{"formula": "1T-stannic selenide", "sg": "P-3m1", "case": "(0001) plane strained biaxially by -2%", "xc": "vdW-DF", "strain energy [meV per atom]": 7.317, "mean biaxial stress (tension positive) [GPa]": -1.987}
{"formula": "TiMoRe2", "sg": "Fm-3m", "case": "(110) plane strained biaxially by -2%", "xc": "PBE", "remark": "without LO-TO splitting", "maximum zone-center phonon frequency (no LO-TO splitting) [cm⁻¹]": 299}